Calculated properties

compound, space group, method, remark, result
Co3WN5, P3m1, r²SCAN, the magnetic order is undecided, largest atomic moment 1.54 μB; magnetisation 0.37 T; size of the spin polarisation at Fermi level 24 %; lead of parallel spins over the best other order 0.7 meV per magnetic atom
Ti3Mn3FePd9, P-3m1, r²SCAN, the magnetic order is undecided, largest atomic moment 3.87 μB; magnetisation 0.00 T; size of the spin polarisation at Fermi level 0.00 %; lead of parallel spins over the best other order -3 meV per magnetic atom
Y3B, I4/mmm, r²SCAN, the magnetic order is undecided, largest atomic moment 0.11 μB; magnetisation 0.04 T; size of the spin polarisation at Fermi level 31 %
NiFeAl2S5, C2/m, r2SCAN+rVV10, -, largest atomic moment 2.96 μB; magnetisation 0.02 T; size of the spin polarisation at Fermi level 75 %; lead of parallel spins over the best other order -81 meV per magnetic atom